Crystal, Space group, Case, Method, Remark, Result
Cu2ZrTe3, #12, "phosphorus substitutional on tellurium (next to 2 Cu and 2 Zr), 1 in 12", DFT (LDA), -, electronic DOS in a window of about ±0.4 eV centered on the Fermi energy 0.280 states/eV per atom
Sn2GeSi11, P1, -, GAM, -, electronic DOS in a window of about ±0.4 eV centered on the Fermi energy 0.125 states/eV per atom
Pt3Al, P4/mbm, -, LAK, -, electronic DOS in a window of about ±0.4 eV centered on the Fermi energy 0.505 states/eV per atom
RhCo7, #187, "aluminum substitutional on cobalt (site 1 of 3), 1 in 21", r²SCAN-L, -, electronic DOS in a window of about ±0.4 eV centered on the Fermi energy 0.952 states/eV per atom; spin polarization near the Fermi level -49.69 %; cell spin magnetic moment 33.84 Bohr magnetons; maximum spin magnetic moment on a single atom 1.699 Bohr magnetons
HfNi2Si2, I4/mmm, "Ge substituting for Ni, 1 in 10", r²SCAN+rVV10, -, electronic DOS in a window of about ±0.4 eV centered on the Fermi energy 0.380 states/eV per atom
Au13Cu3, #38, -, hybrid DFT (HSE06), doubtful, electronic DOS in a window of about ±0.4 eV centered on the Fermi energy 0.211 states/eV per atom
La3ScZn4, #123, "neutral zinc-on-lanthanum antisite defect (12-fold site), 32-atom cell", HISS, -, electronic DOS in a window of about ±0.4 eV centered on the Fermi energy 0.682 states/eV per atom
MnNiN2, I-42d, "Mg substituting for Ni, 1 in 8", hybrid DFT (HSE06), "doubtful: the cells may differ in a second way, such as a distortion that only some of them made, so their differences needn't come from the stated change", electronic DOS in a window of about ±0.4 eV centered on the Fermi energy 0.406 states/eV per atom
Al4Hf2ZrC6, #160, "boron substitutional on carbon (site 2 of 6), 1 in 24", DFT (r2SCAN), -, electronic DOS in a window of about ±0.4 eV centered on the Fermi energy 0.128 states/eV per atom
Ca2MnTaO6, #11, "neutral missing calcium atom (site 2 of 2), 40-atom cell", DFT-PBEsol, -, electronic DOS in a window of about ±0.4 eV centered on the Fermi energy 0.144 states/eV per atom; spin polarization near the Fermi level 71.17 %; cell spin magnetic moment 14 Bohr magnetons; maximum spin magnetic moment on a single atom 2.985 Bohr magnetons
TiIrGe, #187, -, DFT (LDA), -, electronic DOS in a window of about ±0.4 eV centered on the Fermi energy 0.648 states/eV per atom
BaAg6P2, #123, "potassium substitutional on barium, 1 in 4", r²SCAN+SOC, -, electronic DOS in a window of about ±0.4 eV centered on the Fermi energy 0.292 states/eV per atom
Ti2PtNiAl2, P-6m2, "neutral Ti-on-Pt antisite, 36-atom cell", hybrid DFT (HSE06), -, electronic DOS in a window of about ±0.4 eV centered on the Fermi energy 0.516 states/eV per atom
CoPt4Ni3Si4, #6, "neutral interstitial hydrogen, 24-atom cell", OFR2, -, electronic DOS in a window of about ±0.4 eV centered on the Fermi energy 0.263 states/eV per atom
Y4AsPSe2, #10, -, DFT-PBEsol, -, electronic DOS in a window of about ±0.4 eV centered on the Fermi energy 0.312 states/eV per atom
Ti2IrRhNi2Al2, #115, "hafnium substitutional on titanium, 1 in 8", r²SCAN+SOC, -, electronic DOS in a window of about ±0.4 eV centered on the Fermi energy 0.729 states/eV per atom